First-principles data

We ran r2SCAN on K2ZnF4 (potassium tetrafluorozincate) (#139) and found that its magnetic moment per atom is 0.00 μB per atom.
We ran r2SCAN+rVV10 on zincblende magnesium selenide (#216) and found that its magnetic moment per atom is 0.00 μB per atom.
We ran r2SCAN on Y2ScRu2 (I4/mmm) and found that its magnetic moment per atom is 0.00 μB per atom.
When CsCl-type nickel beryllide is calculated with r2SCAN, the magnetic moment per atom is 0.00 μB per atom.
When Sr2O3 (#123) is calculated with r2SCAN+rVV10, the magnetic moment per atom is 0.00 μB per atom.
We ran r2SCAN on Al8Pt3Ti2 (#123) and found that its magnetic moment per atom is 0.00 μB per atom.
When cubic tungsten carbide is calculated with r2SCAN+rVV10, the magnetic moment per atom is 0.00 μB per atom.
When Zr11Te8 (#12) is calculated with r2SCAN+rVV10, the magnetic moment per atom is 0.00 μB per atom.
When PbCdPd2 (#225) is calculated with r2SCAN, the magnetic moment per atom is 0.00 μB per atom.
We ran r2SCAN on clinoenstatite (magnesium metasilicate) and found that its magnetic moment per atom is 0.00 μB per atom.
When InCa (#221) is calculated with r2SCAN, the magnetic moment per atom is 0.00 μB per atom.
When HgBaI (#166) is calculated with vdW-DF-cx, the magnetic moment per atom is 0.00 μB per atom.
When SnPtO4 (#14) is calculated with r2SCAN+rVV10, the magnetic moment per atom is 0.00 μB per atom.
When Os4AcCsP4 (#123) is calculated with PBE, the magnetic moment per atom is 0.00 μB per atom.
We ran r2SCAN on SmPdCd (P-62m) (remark: 4f moments left out) and found that its magnetic moment per atom is 0.00 μB per atom.
When 3R-molybdenum diselenide is calculated with optB86b-vdW, the magnetic moment per atom is 0.00 μB per atom.